First-principles data

crystal  space group  system  method  remark  result
SiN(CH₃)₂(ads) on Mo₃Si(110) with Si termination  -  -  rev-vdW-DF2  -  Bader net charge Q_ads -0.46 e; work function change upon adsorption at one adsorbate per 1.35 nm² -0.53 eV; highest adsorbate normal-mode frequency (harmonic approximation) 3020 cm^-1
Si(110) with a single hydrogen atom chemisorbed on each first-layer silicon atom  -  etch step (*Si)(*SiH)2SiH + NH3(g) → (*Si)(*SiH)SiH(NH2) + *SiH2 (NH3 breaking the Si-Si chain bond), periodic slab with a lateral area of 1.25 nm²  HSE06-D3(BJ)//r2SCAN+rVV10  not checked against measurements  binding energy of the reactant to the surface (negative if bound) -0.16 eV; E_rxn (product minus isolated reactants) 0.64 eV
Mg single atom on free-standing 1L h-BN with a four-atom vacancy cluster (one N plus three neighbours) whose 6 rim atoms are substituted by O  -  -  RPBE on r2SCAN+rVV10 geometries  the same calculation in r2SCAN+rVV10 missed its lab check; the saddle is unconfirmed  energy at the penetration transition state, referenced to the free atom 1.35 eV; relative energy of the pass-through transition state (zero: adatom on pristine sheet) 1.30 eV
interstitial H in non-crystalline In-Zn oxide of metal ratio In:Zn = 2:1  -  averaged across sites  DD-PBE0 + transition-state theory with r2SCAN prefactors  a learned potential made the glass; not checked against measurements; in r2SCAN it would probably ionise first at some sites; a larger cell would probably lower r2SCAN's barrier at some sites  log10(k/s⁻¹) of the lowest-barrier metal-to-metal H hop at 100 °C, q = -1 0.1; log10(k/s⁻¹) of the lowest-barrier metal-to-metal H hop at 250 °C, q = -1 3.9; log10(k/s⁻¹) of the lowest-barrier metal-to-metal H hop at 400 °C, q = -1 5.9
gaseous SiCpF2⁺  -  singlet, rearranged, cation of: (cyclopentadienyl)difluorosilicon  ωB97X-D3(BJ)  -  shortest Si–C distance 1.890 angstrom; shortest Si–F distance 1.554 angstrom
gas-phase reaction ScCp2(NEt2) → ScCp2 + NEt2  -  -  a collision-limit estimate on ωB97M-V//PBE0-D3(BJ)  not checked against measurements; unsure, as CCSD(T) disagrees  log10 of the upper-bound first-order rate constant (s⁻¹) in the high-pressure limit at 200 °C -12.0; log10 of the upper-bound first-order rate constant (s⁻¹) in the high-pressure limit at 300 °C -6.3; log10 of the upper-bound first-order rate constant (s⁻¹) in the high-pressure limit at 400 °C -2.3
a-In-Ga-O (cation ratio In:Ga = 3:1)  -  random atom, non-defective  LAK ΔSCF on r2SCAN geometries  not checked against measurements; a learned potential made the glass  mean shift in Ga 2p core-electron binding energy (ΔCEBE) across 8 sites, measured from the gallium average in the defect-free film -0.08 eV; Ga 2p BE shift vs. the defect-free film's Ga mean (lowest of 8 sites) -0.37 eV; E_b(Ga 2p, highest of 8 sites) − E_b(Ga 2p, defect-free film mean) 0.29 eV; intersite spread in the chemical shift of the Ga 2p photoelectron binding energy (1σ, 8 sites) 0.23 eV; mean Ga 2p binding energy of the 5 sites bound to 4 O minus that of all Ga atoms in the defect-free film -0.03 eV; mean Ga 2p binding energy of the 3 sites bound to 5 O minus that of all Ga atoms in the defect-free film -0.16 eV
polar Pca2₁ phase of HfO₂ with 12.5 cat.% Tm and compensating vacancies on 3.12% of O sites  -  0 GPa, Hf₂₈Tm₄O₆₂ quasirandom supercell, single configuration, single domain, 1-axis on the long axis, 3-axis on the polarization vector as defined from cubic fluorite  DFT-LDA  not checked against measurements  piezoelectric coefficient e33 -0.76 C m⁻²; piezoelectric coefficient e31 0.35 C m⁻²; piezoelectric coefficient e32 -0.96 C m⁻²; piezoelectric coefficient e15 0.34 C m⁻²; piezoelectric coefficient e24 0.80 C m⁻²
initially bare Cu(111), after adsorbing 4.6 Br per nm²  -  reaction Br(g) → Br(surface), 0.66 nm² cell  r2SCAN+rVV10  this method missed its lab check  mean reaction energy between zero coverage and this coverage -3.38 eV
monoclinic ZrO₂(010) sandwiched between TiN(001) electrodes with an excess of 5.5 O atoms/nm²  -  N atom (bonded to 5 Ti at 2.07 to 2.13 Å; 2.2 Å into the electrode from the electrode's outer plane) in a stack  PBEsol ΔSCF on r2SCAN geometries  atoms' shifts narrowly missed their lab check; one small model of the interface  N 1s core-electron binding energy (CEBE) from the Fermi level, with one-line calibration to experiment 397.05 eV; ΔBE (N 1s, vs. electrode-interior mean) -0.35 eV; initial-state contribution to the N 1s core-level shift relative to the mean line inside the electrode -0.27 eV; final-state effect on the nitrogen 1s binding energy relative to the average inside the electrode -0.08 eV
Sb atom dissolved interstitially in amorphous Si₂N₂O  -  average of the lowest-energy sites of the cells  HSE06 on r2SCAN geometries  not checked against measurements; a learned potential made the glass; the guest binds to a flaw of the glass in some cells  (3+/2+) triple donor level above the valence band 0.59 eV; (2+/+) double donor level above the valence band 1.11 eV; (+/0) donor level above the valence band 2.41 eV; (0/-) acceptor level above the valence band 2.72 eV
m-ZrO₂  -  Hg substituting for Zr, spin state with total moment 0 μB for defect charge 0 and 1 μB for defect charge -1, metastable form of the defect at charge -1  HISS  one charge is never the lowest (negative U); such values missed their lab check  E_rel (q = 0, from the q = -1 geometry) 1.63 eV; S_HR in charge state 0, from the geometry of charge state -1 91; effective phonon energy ħΩ in charge state 0, along the 0/-1 configuration coordinate 15 meV; E_rel (q = -1, from the q = 0 geometry) 1.35 eV; S_HR in charge state -1, from the geometry of charge state 0 80; effective phonon energy ħΩ in charge state -1, along the 0/-1 configuration coordinate 14 meV
intermediate in the gas-phase exchange of ligands between HfCl₄ and BH₃ to give HfHCl₃ and BH₂Cl  -  singlet spin state, old bonds retained alongside the new  ωB97M-V//ωB97X-D3(BJ)  not checked against measurements  relative enthalpy at 298 K (vs. separated reactants) -72.8 kJ/mol
GaAs (F-43m) with a substitutional silicon concentration of 1.4×10²¹ cm⁻³ (6.25% of the gallium sublattice)  -  neutral dopants on a regular lattice, r2SCAN cell of the dopant-free crystal, SOC off  LAK on r2SCAN geometries  the same calculation in HSE06 missed its lab check  calculated doping-induced band gap change between the host-like band edges -0.074 eV
amorphous In-Ga-Zn oxide (In:Ga:Zn = 1:3:2)  -  O atom (bonded to 2 Ga and 2 Zn; 2.92 Å from the defect) at an O vacancy holding two H (charge +2; as one H on metal and a hydroxyl; the missing O was bonded to 1 In, 1 Ga and 2 Zn; nearest metals Ga at 1.7 Å, Zn at 2.1 Å, Zn at 2.3 Å, In at 2.8 Å and Ga at 3.5 Å)  r²SCAN  such values missed their lab check; a learned potential made the glass  NQCC C_Q for ¹⁷O 2.88 MHz; EFG asymmetry parameter η 0.72
unsupported 5-cation-layer HfO₂ (101) slab cleaved from the tetragonal P42/nmc phase  -  (a, b, c) = (3.6, 3.6, 5.2) Å for indexing, bare slab in a (1 × 2) simulation cell  r2SCAN+rVV10  not checked against measurements  E(parent bulk) − E(monoclinic P21/c bulk) 127.8 meV per cation
reaction cyclo[C(CH2CH3)CH2CH2CHCH]* → EtCpH* + H* on Ru(0001)  -  EtCpH: 1-ethylcyclopentadiene  rev-vdW-DF2  -  r(C···H) of the scissile bond in the transition structure 1.41 angstrom; rigid-slab imaginary frequency at the first-order saddle point, given as a positive number 643 cm^-1; net Bader charge of the adsorbate at the transition state -0.35 e; zero-point energy correction to the forward activation energy -0.10 eV
pristine C54 TiSi₂(001)  -  C atom (in C12H29N3Ta; bonded to N and 3 C) of reacted Ta(NtBu)(NEt2)3 (split into C12H29N3Ta (on Si and Ti) and C4H10N (on Si and Ti)), adsorbed at an areal density of 0.64/nm²  r2SCAN ΔSCF on r2SCAN+rVV10 geometries  not checked against measurements; the thin slab distorts; the surface is metastable, as it has a lower form; other products may be lower  core-level C 1s binding-energy shift (relative to C bonded to N and 3 C in gaseous Ta(NtBu)(NEt2)3, after adding the adsorbate-free surface's work function) -0.78 eV; initial-state part of the C 1s shift (relative to C bonded to N and 3 C in gaseous Ta(NtBu)(NEt2)3, after adding the adsorbate-free surface's work function) 0.81 eV; final-state (screening) part of the C 1s shift (relative to C bonded to N and 3 C in gaseous Ta(NtBu)(NEt2)3, after adding the adsorbate-free surface's work function) -1.59 eV
Si₃₀C₁₀O₅₅H₃₀ model of organosilicate glass (SiCOH) with a methyl-to-silicon ratio of 1:3  -  reaction Si-O + HF → Si-F + H-O of one molecule with one Si-O bond, representative scissile bond of 1.61 Å, attacked Si center 4-fold coordinated by O, departing O 2-fold by Si with a bond angle of 132°  PBE0-D3(BJ) on r2SCAN+rVV10 geometries  the glass is a bond-switching model; the highest of 2 saddles  calculated electronic gap of the cell at k = 0 in the transition state (TS) 7.91 eV
reaction CH₃* + O* → CH₂* + OH* on the Ni(111) surface  -  -  rev-vdW-DF2  not checked against measurements  Δ_rE for separately adsorbed species 0.24 eV
gas-phase reaction SeH(NiPr2) → SeH(NHiPr) + propene  -  -  CCSD(T)//PBE0-D3(BJ)  not checked against measurements  H_TS − H_reactants at 298 K, single step 259.1 kJ/mol
WCl₄  C2/m, monoclinic  -  RPBE//rev-vdW-DF2  not checked against measurements; has imaginary modes  heat of formation at 298 K from solid tungsten and Cl₂ gas at 1 bar, with harmonic phonons -0.726 eV/atom
atomic Cl adsorbed on α-cristobalite SiO2(101) with 4.9 Cl per nm²  -  areal density of adsorbates: 0.61 nm⁻²  r2SCAN+rVV10  -  shortest Cl(ads)–Cl(surf) bond 2.77 angstrom
single Ta_Al defect in the first atomic layer of CoAl(110) (Al/Co termination)  -  -  BEEF-vdW on rescaled rev-vdW-DF2 geometries  the same calculation in rev-vdW-DF2 missed its lab check on pure metals  Ta_Al defect formation energy with chemical potentials from solid Ta and solid Al 0.67 eV; segregation energy relative to the equivalent site 4.1 Å below the surface (negative if this site is favored) -0.08 eV
h-BN  -  Ce substituting for B, under the most favourable growth conditions for the dopant, Δμ_Ce = -1.67 eV and Δμ_B = -0.91 eV relative to the elemental phases  r2SCAN+rVV10 with HSE06 band edges  not converged with the cell's size; an unsure finite-size correction; not checked against measurements  defect formation energy of the -3 charge state for E_F at the valence band edge 21.24 eV
wurtzite GaN with Ti on 18.8% of the cation sites and compensating vacancies on 6.25% of the cation sites  -  stress-free, one quasi-random Ga36Ti9N48 cell  r2SCAN+rVV10  the same calculation in HSE06 missed its lab check  calculated band gap E_g (counting any defect levels) 2.15 eV
W  Im-3m, cubic  under [111] uniaxial tensile stress  r²SCAN  -  transverse strain ε_⊥ orthogonal to [1-10] and the load under an applied tensile strain of 30% -7.0 %
perovskite SrZrO3  -  (110) film at -2% biaxial strain, space group Pnma  DD-PBE0 on r2SCAN+rVV10 geometries  not checked against measurements  calculated band gap E_g 5.90 eV
CO⁺ + Cu(CO) + 2e⁻ fragmentation channel of gas-phase Cu(CO)₂ under electron impact  -  -  ωB97M-V//ωB97X-D3(BJ)  not checked against measurements  thermodynamic threshold energy at 0 K 15.21 eV
InGaZnO₄ with an amorphous structure  -  Zn atom (bonded to 4 O; 2.63 Å from the defect) at interstitial H (charge -1; as a hydroxyl; nearest metals In at 2.6 Å, Zn at 2.6 Å, Ga at 2.7 Å, In at 2.7 Å and In at 2.7 Å)  LAK on r2SCAN geometries  such values missed their lab check; a learned potential made the glass; metals trap two of the electrons, and in HSE06 such forms are almost never as stable as charge +1  ⁶⁷Zn quadrupolar coupling constant C_Q -10.3 MHz
Se-site CH₃ substitutional in a freestanding trigonal-prismatic (2H) WSe₂ monolayer  -  -  r2SCAN+rVV10 + spin-orbit coupling  the same atoms are lower as another defect; such values missed their lab check  (+/0) donor level above the valence band 0.75 eV; (+/0) donor level below the conduction band 0.66 eV; (+1/0) charge transition level relative to the vacuum level -4.34 eV; (0/-) acceptor level above the valence band 1.35 eV; (0/-) acceptor level below the conduction band 0.07 eV; (0/-1) charge transition level relative to the vacuum level -3.74 eV
electron-induced loss of a singly charged hydrogen cation from gas-phase GaH(OH)₂ leaving neutral Ga(OH)₂ and 2 free electrons  -  -  PBE0-D3(BJ)//ωB97X-D3(BJ)  not checked against measurements  thermodynamic threshold energy at 0 K 16.86 eV